- Mn-Fe-Pt-Ni compound MnFePt₂Ni₄ (C222): PBEsol+DMFT maximum long-time d-shell magnetic moment in the paramagnetic phase 3.640 μ_B, max. instantaneous d moment 3.789 μ_B
- LaNiIn2Si (Imm2): PBEsol+DMFT maximum long-time d-shell magnetic moment in the paramagnetic phase 0.045 μ_B, max. instantaneous d moment 0.972 μ_B, effective mass enhancement 1.132